Simulation summary

[Mo(NO3)(H2O)5]2+ cation in aqueous media, octahedral, quartet, ligand bound by 1 O; ligand, in any protonation state: nitrate; ωB97M-V/SMD//B3LYP-D4 with no outer waters; Wiberg index of the molybdenum–oxygen bond to the ligand 0.43; smallest Wiberg bond order among the Mo–OH2 bonds 0.36; highest WBI among the Mo–H2O bonds 0.39